Computed values

HSE06 run on 4H-SiC(11-20)/SiO2 interface structure, C atom (bonded to 3 C at 1.51 to 1.53 Å; 0.5 Å from the defect's centre; 2.7 Å into the 4H-SiC from the interface) at a Si vacancy (charge +2; 2.2 Å into the 4H-SiC from the interface) in a stack (remark: one small model of the interface; includes a wider rearrangement of the stack; atoms move off their sites) finished: IAO atomic charge of carbon in the electronic ground state = 0.19 e